HSE06 run on near-interface H interstitial in SiO2/Si(111), 5.2 Å into the amorphous SiO2 from interface 1, bonded to 1 H at charge +1, bonded to 1 H at charge -1 (remark: one site in one model; shallow levels aren't counted; its rebonding leaves an atom further out short of a bond; the defect moves or rebonds away from this site) finished: stable charge state at the Si VBM = 1 e, equilibrium charge state at E_F = E_C in Si = -1 e
r²SCAN run on O vacancy near the interface of Hf0.5Zr0.5O2 on SiO2 on Si(001), 1.7 Å into the amorphous Hf0.5Zr0.5O2 from interface 2, the first interface of SiO2 with Hf0.5Zr0.5O2, at a site bonded to 3 Hf (remark: one site in one model; shallow levels aren't counted; a lower structure may be missing) finished: stable charge state at the Si VBM = 2 e, equilibrium charge state at E_F = E_C in Si = 0.00 e
TASK run on a Si vacancy near the interface of Si3N4 on Si(111), 4.6 Å into the Si from interface 1, at a site bonded to 4 Si (remark: one site in one model; shallow levels aren't counted; a nearby site is lower; a lower state of another sort isn't counted) finished: stable charge state at the Si VBM = 0.00 e, equilibrium charge state at E_F = E_C in Si = -1 e
HSE06 run on an O vacancy near the interface of HfO2/SiO2 on Si(001), 1.8 Å into the amorphous HfO2 from interface 3, the second interface of SiO2 with HfO2, at a site bonded to 3 Hf (remark: one site in one model; shallow levels aren't counted; a lower structure may be missing) finished: stable charge state at the Si VBM = 2 e, equilibrium charge state at E_F = E_C in Si = 1 e